Calculated properties

- ZrN, (101̄0)-oriented film, film thickness ~8 Å: DFT-PBEsol electronic density of states near the Fermi level (within about 0.2 eV) 0.379 states/eV per atom
- 1T-PtSe₂: DFT (LDA) electronic density of states near the Fermi level (within about 0.2 eV) 0.258 states/eV per atom
- Nb in Im-3m: DFT (LDA) electronic density of states near the Fermi level (within about 0.2 eV) 1.553 states/eV per atom, mean magnitude of the group velocity on the Fermi surface 5.512 10⁵ m/s
- cubic Co₃Au in Pm3̄m, cubic, (111)-oriented surface, 8.4 Å thick film: DFT-PBE (remark: doubtful) electronic density of states near the Fermi level (within about 0.2 eV) 0.873 states/eV per atom, degree of spin polarisation around EF -52.95 %
- B2 NiAl in Pm-3m, (110) surface, 10.1 Å film: WC electronic density of states near the Fermi level (within about 0.2 eV) 0.486 states/eV per atom
- orthorhombic PtNiGe in Pmmn, orthorhombic, (100)-oriented surface, 7.0 Å thick film: DFT-PBE electronic density of states near the Fermi level (within about 0.2 eV) 0.703 states/eV per atom
- orthorhombic ordered Ta₀.₅Nb₀.₅ in Cmmm, orthorhombic, (100)-oriented surface, 9.8 Å thick film: AM05 electronic density of states near the Fermi level (within about 0.2 eV) 0.883 states/eV per atom
- Mo in Im-3m, (001) surface, 6.3 Å film: DFT-PBE electronic density of states near the Fermi level (within about 0.2 eV) 1.302 states/eV per atom
- cubic Au in Fm3̄m, cubic, (311)-oriented surface, 13.8 Å thick film: DFT-PBE electronic density of states near the Fermi level (within about 0.2 eV) 0.298 states/eV per atom
- TiSi in Cmmm, (010) surface, 10.5 Å film: DFT-r2SCAN electronic density of states near the Fermi level (within about 0.2 eV) 0.642 states/eV per atom
- L10 PdNi in P4/mmm, tetragonal, (110)-oriented surface, 3.8 Å thick film: DFT-PBEsol electronic density of states near the Fermi level (within about 0.2 eV) 1.693 states/eV per atom, degree of spin polarisation around EF -71.94 %, max. atomic spin moment ms 0.913 μB
- monoclinic YCI in C2/m, monoclinic, free-standing 2D crystal, layer count 1: DFT (LDA) electronic density of states near the Fermi level (within about 0.2 eV) 0.268 states/eV per atom
- L10 NiPt, (101)-oriented surface, 17.4 Å thick film: PW91 electronic density of states near the Fermi level (within about 0.2 eV) 1.529 states/eV per atom, degree of spin polarisation around EF -55.79 %, max. atomic spin moment ms 0.823 μB
- rhombohedral ScTaC₂ in R3̄m, rhombohedral, (112̄0)-oriented surface, 4.8 Å thick film: DFT-PBE electronic density of states near the Fermi level (within about 0.2 eV) 0.476 states/eV per atom
- orthorhombic PtSi, (010)-oriented surface, 5.4 Å thick film: DFT-PBE electronic density of states near the Fermi level (within about 0.2 eV) 0.395 states/eV per atom
- alpha-Fe, (001)-oriented surface, 9.8 Å thick film: DFT-PBEsol electronic density of states near the Fermi level (within about 0.2 eV) 1.196 states/eV per atom, degree of spin polarisation around EF -8.71 %, max. atomic spin moment ms 2.856 μB
- trigonal HfZr₂N₃ in P3̄m1, trigonal: DFT (LDA) electronic density of states near the Fermi level (within about 0.2 eV) 0.304 states/eV per atom
- tetragonal Hf₄N₃ in I4/mmm, tetragonal, (100)-oriented surface, 11.3 Å thick film: DFT-PBEsol electronic density of states near the Fermi level (within about 0.2 eV) 0.476 states/eV per atom
- orthorhombic WGeSi in Cmcm, orthorhombic, (001)-oriented surface, 7.0 Å thick film: DFT-r2SCAN electronic density of states near the Fermi level (within about 0.2 eV) 0.547 states/eV per atom
- TiMoRe2 in Fm-3m: DFT-PBE electronic density of states near the Fermi level (within about 0.2 eV) 0.398 states/eV per atom, mean magnitude of the group velocity on the Fermi surface 4.083 10⁵ m/s
- tetragonal TiMoC in I4̄m2, tetragonal: DFT-PBE electronic density of states near the Fermi level (within about 0.2 eV) 0.594 states/eV per atom
- orthorhombic SrAg₂ in Imma, orthorhombic, (110)-oriented surface, 6.0 Å thick film: DFT-r2SCAN electronic density of states near the Fermi level (within about 0.2 eV) 0.366 states/eV per atom
- Mg₃Au, (0001)-oriented film, thickness of about 13 Å, with substitution of the outermost Mg by In: DFT-PBEsol electronic density of states near the Fermi level (within about 0.2 eV) 0.515 states/eV per atom
- monoclinic ordered TiSi₀.₅Ge₀.₅ in C2/m, monoclinic, (010)-oriented surface, 7.3 Å thick film: DFT (LDA) electronic density of states near the Fermi level (within about 0.2 eV) 0.884 states/eV per atom